DFT results

formula; symmetry; case; method; remark; result
RbCuF3; Cmmm; Na substituting for Rb, 1 in 6; r²SCAN+SOC; -; density of electronic states g(E) within roughly 0.4 eV on either side of the Fermi level 0.306 states/eV per atom
Ta2WMo; #216; silver-on-molybdenum substitution (Ag(Mo)), 1 of 8 replaced; WC; -; density of electronic states g(E) within roughly 0.4 eV on either side of the Fermi level 0.720 states/eV per atom
AlB2-type titanium diboride; #191; nitrogen-on-boron substitution (N(B)), 1 of 16 replaced; DFT (r2SCAN); -; density of electronic states g(E) within roughly 0.4 eV on either side of the Fermi level 0.250 states/eV per atom
In3GaP2Sb2; #6; -; DFT (PBEsol); -; density of electronic states g(E) within roughly 0.4 eV on either side of the Fermi level 0.117 states/eV per atom
Ti3Cu3S8; #166; -; hybrid DFT (HSE06); -; density of electronic states g(E) within roughly 0.4 eV on either side of the Fermi level 0.254 states/eV per atom
tantalum disilicide; #151; tin-on-tantalum substitution (Sn(Ta)), 1 of 9 replaced; r²SCAN+rVV10; -; density of electronic states g(E) within roughly 0.4 eV on either side of the Fermi level 0.298 states/eV per atom
CsCl-type YAl; -; strontium-on-yttrium substitution (Sr(Y)), 1 of 16 replaced; hybrid DFT (HSE06); doubtful; density of electronic states g(E) within roughly 0.4 eV on either side of the Fermi level 0.315 states/eV per atom
Y3Pt2Au3; #157; zirconium-on-yttrium substitution (Zr(Y)), 1 of 9 replaced; AM05+U; -; density of electronic states g(E) within roughly 0.4 eV on either side of the Fermi level 0.575 states/eV per atom
LaRh2NiGa4; #166; neutral antisite gallium on the nickel sublattice (Ga(Ni)), 32-atom host supercell; SG4; -; density of electronic states g(E) within roughly 0.4 eV on either side of the Fermi level 0.505 states/eV per atom
Ca2Cu3AlGe4; #115; gallium-on-germanium substitution (Ga(Ge)) (site 2 of 3), dopant: Ga, 25%; PBEsol+D3(BJ); -; density of electronic states g(E) within roughly 0.4 eV on either side of the Fermi level 0.277 states/eV per atom
TaNb2Ge6; #21; bismuth-on-germanium substitution (Bi(Ge)) (next to 5 Ge, 2 Nb and 3 Ta), dopant: Bi, 4.17%; hybrid DFT (HSE06); -; density of electronic states g(E) within roughly 0.4 eV on either side of the Fermi level 0.283 states/eV per atom
Pt4S4Se3Te; #6; -; rVV10; -; density of electronic states g(E) within roughly 0.4 eV on either side of the Fermi level 0.248 states/eV per atom
RhCoAl2; Fm-3m; neutral Rh vacancy, 32-atom cell; r²SCAN+rVV10; -; density of electronic states g(E) within roughly 0.4 eV on either side of the Fermi level 0.298 states/eV per atom
AuAg2GeSe4; I-4; Li substituting for Ag (site 2 of 2), 1 in 8; DFT (PBEsol); -; density of electronic states g(E) within roughly 0.4 eV on either side of the Fermi level 0.474 states/eV per atom
Sr9In3O2; #164; -; r²SCAN+SOC; -; density of electronic states g(E) within roughly 0.4 eV on either side of the Fermi level 0.767 states/eV per atom
Cr3Au5; #65; -; DFT (PBEsol); not the ground state; "density of electronic states g(E) within roughly 0.4 eV on either side of the Fermi level 0.838 states/eV per atom; DOS spin polarization near EF 42.66 %; Voigt–Reuss–Hill shear modulus 34.67 GPa; E_VRH 95.97 GPa; max. atomic spin moment ms 3.680 Bohr magnetons; ν (Hill average) 0.384"
CrPd5P; P4/mmm; As substituting for P, 1 in 4; DFT (LDA); -; "density of electronic states g(E) within roughly 0.4 eV on either side of the Fermi level 0.705 states/eV per atom; DOS spin polarization near EF 73.87 %; net spin magnetic moment per cell 13.22 Bohr magnetons; max. atomic spin moment ms 3.041 Bohr magnetons"
PtNi2Al3; #47; silicon-on-aluminum substitution (Si(Al)) (next to 6 Al, 6 Ni and 2 Pt), 1 of 12 replaced; DFT (PBEsol); -; density of electronic states g(E) within roughly 0.4 eV on either side of the Fermi level 0.399 states/eV per atom
LaYGe3; #15; calcium-on-yttrium substitution (Ca(Y)), 1 of 6 replaced; hybrid DFT (HSE06); -; density of electronic states g(E) within roughly 0.4 eV on either side of the Fermi level 0.404 states/eV per atom
LaFeCoB2; #119; neutral antisite lanthanum on the iron sublattice (La(Fe)), 25-atom host supercell; DFT (PBEsol); doubtful: the average over energy may be far from the value at the Fermi level itself, and can even change the other way; density of electronic states g(E) within roughly 0.4 eV on either side of the Fermi level 0.558 states/eV per atom
BaPt2P; #70; -; DFT (r2SCAN); -; density of electronic states g(E) within roughly 0.4 eV on either side of the Fermi level 0.333 states/eV per atom
Zr3Zn3N; #227; antimony-on-zinc substitution (Sb(Zn)) (12-fold site), 1 of 12 replaced; hybrid DFT (HSE06); -; density of electronic states g(E) within roughly 0.4 eV on either side of the Fermi level 0.484 states/eV per atom
Th3P4-type La3Te4; -; selenium-on-tellurium substitution (Se(Te)), 1 of 16 replaced; DFT (r2SCAN); -; density of electronic states g(E) within roughly 0.4 eV on either side of the Fermi level 0.797 states/eV per atom
Ir2Pd3; #166; platinum-on-palladium substitution (Pt(Pd)) (next to 3 Ir and 9 Pd), 1 of 21 replaced; DFT (r2SCAN); -; density of electronic states g(E) within roughly 0.4 eV on either side of the Fermi level 1.197 states/eV per atom